DFT results

MACE-MPA-0+D3(BJ) (machine-learned potential) gives In2ZnSnN4 (Pm) a softest optical mode frequency at q = 0 (negative if unstable) of 80.52 cm^-1.
r2SCAN meta-GGA gives TaNbTiSi₆ (P2, No. 3) a ΔHf of -0.5 eV/atom.
MS2 predicts that ZrNiSi (I4/mmm) (remark: doubtful: it includes the strain energy of another functional's geometry) has a ΔHf of -0.8 eV/atom.
DFT (PBEsol) gives Hf2Pt2TlSb (I-42d) an orientationally averaged effective hole mass (harmonic average) of 0.370 mₑ, a shear modulus (VRH average) of 61.86 GPa, a Young's modulus E in the Hill approximation of 162.9 GPa, a c11 of 216.4 GPa and a c12 of 113.5 GPa.